MgSnAsP (space group Cc, No. 9)
functional: r2SCAN+rVV10 shifted to the HSE06 gap
calculated onset above band gap: 0.13 eV
onset of direct absorption at 10 per μm: 2.52 eV
direct absorption at 589 nm: 3.8 per μm
efficiency of an ideal solar cell 0.5 μm thick by direct absorption: 25.3 %

Sr3Co2IrO9 (space group C2, No. 5)
functional: r2SCAN+U shifted to the HSE06 gap
calculated onset above band gap: 0.47 eV
onset of direct absorption at 10 per μm: 2.39 eV
direct absorption at 589 nm: 1.1 per μm
efficiency of an ideal solar cell 0.5 μm thick by direct absorption: 19.9 %

AcRhPuO6 (space group P312, No. 149)
functional: r2SCAN shifted to the HSE06 gap
calculated onset above band gap: 0.14 eV
onset of direct absorption at 10 per μm: 1.96 eV
direct absorption at 589 nm: 11 per μm
efficiency of an ideal solar cell 0.5 μm thick by direct absorption: 22.4 %

C18H12CrN3O2 (space group P-1, No. 2)
functional: r2SCAN+rVV10 shifted to the HSE06 gap
calculated onset above band gap: 0.04 eV
onset of direct absorption at 10 per μm: 2.77 eV
direct absorption at 589 nm: 0.00 per μm
efficiency of an ideal solar cell 0.5 μm thick by direct absorption: 10.4 %

CdGaSbTe (space group R3m, No. 160)
functional: r2SCAN+rVV10 shifted to the HSE06 gap
calculated onset above band gap: 0.07 eV
onset of direct absorption at 10 per μm: 2.10 eV
direct absorption at 589 nm: 10 per μm
efficiency of an ideal solar cell 0.5 μm thick by direct absorption: 21.3 %

UGeSe4 (space group P2/m, No. 10)
functional: r2SCAN+rVV10 shifted to the HSE06 gap
calculated onset above band gap: 0.16 eV
onset of direct absorption at 10 per μm: 1.40 eV
direct absorption at 589 nm: 36 per μm
efficiency of an ideal solar cell 0.5 μm thick by direct absorption: 24.2 %

MnC12N4H8Se2Cl2 (space group P-1, No. 2)
functional: r2SCAN+rVV10 shifted to the HSE06 gap
calculated onset above band gap: 0.01 eV
onset of direct absorption at 10 per μm: 3.57 eV
direct absorption at 589 nm: 0.00 per μm
efficiency of an ideal solar cell 0.5 μm thick by direct absorption: 6.4 %

Cs2CaPaS4 (space group P2/m, No. 10)
functional: r2SCAN+rVV10 shifted to the HSE06 gap
calculated onset above band gap: 0.35 eV
onset of direct absorption at 10 per μm: 4.69 eV
direct absorption at 589 nm: 0.41 per μm
efficiency of an ideal solar cell 0.5 μm thick by direct absorption: 14.0 %

Li2PbThSe4 (space group P2/m)
functional: r2SCAN+rVV10 shifted to the HSE06 gap
calculated onset above band gap: 1.06 eV
onset of direct absorption at 10 per μm: 3.20 eV
direct absorption at 589 nm: 0.00 per μm
efficiency of an ideal solar cell 0.5 μm thick by direct absorption: 6.5 %

CaGd2S2F4 (space group I4/mmm, No. 139)
functional: r2SCAN shifted to the HSE06 gap
calculated onset above band gap: 0.55 eV
onset of direct absorption at 10 per μm: 3.68 eV
direct absorption at 589 nm: 0.00 per μm
efficiency of an ideal solar cell 0.5 μm thick by direct absorption: 2.5 %

Rb2CrSnCl6 (space group C2/m)
functional: r2SCAN+U+rVV10 shifted to the HSE06 gap
calculated onset above band gap: 0.13 eV
onset of direct absorption at 10 per μm: 3.79 eV
direct absorption at 589 nm: 0.00 per μm
efficiency of an ideal solar cell 0.5 μm thick by direct absorption: 8.0 %

BaU2Te5 (space group I4/mcm, No. 140)
functional: r2SCAN+rVV10 shifted to the HSE06 gap
calculated onset above band gap: 0.30 eV
onset of direct absorption at 10 per μm: 1.12 eV
direct absorption at 589 nm: 24 per μm
efficiency of an ideal solar cell 0.5 μm thick by direct absorption: 14.5 %